Calculated properties

* Co3CuN in Pm-3m, (111) surface: DFT-r2SCAN surface energy 2.0 J/m²
* D03 GaFe3, (311) facet: DFT-r2SCAN surface energy 1.9 J/m²
* Al2ZnS4 in P1, (011) facet: DFT-r2SCAN surface energy 0.4 J/m²
* RuFe in P-6m2, (10-10) facet: DFT-r2SCAN surface energy 2.5 J/m²
* V3Mn4Ga in Im-3m, (100) surface: DFT-PBEsol surface energy 3.0 J/m²
* BiSbCl8 in Pnma, (111) facet: r2SCAN+rVV10 surface energy 0.2 J/m²
* Al2O3 in P61, (10-10) facet: DFT-r2SCAN surface energy 1.6 J/m²; vs experimental value: Al2O3 (phase not stated): mean surface energy 0.905 J/m² (polycrystal)
* Nb4Mn6BeZn in P-3m1, (10-11) surface: DFT-r2SCAN surface energy 2.3 J/m²
* BiI2F in P-3m1, (0001) facet: r2SCAN+rVV10 surface energy 0.3 J/m²
* ZrTi3Mn6Co2 in P3m1, (11-22) surface: DFT-r2SCAN surface energy 2.1 J/m²
* RhSc3O6 in Ia-3, (111) facet: r2SCAN+rVV10 surface energy 1.5 J/m²
* BaSrCa2Si2 in Pmn21, (011) surface: DFT-r2SCAN surface energy 0.7 J/m²
* Zr2Mn2YLi3N6 in Cm, (001) facet: DFT-r2SCAN surface energy 0.9 J/m²
* NiFe2 in I4/mmm, (103) facet: DFT-PBEsol surface energy 2.6 J/m²
* SnPb3AuKRbCs in Pc, (100) facet: DFT-r2SCAN surface energy 0.2 J/m²
* Al2Ga4Au3 in P-3m1, (10-12) facet: DFT-r2SCAN surface energy 0.9 J/m²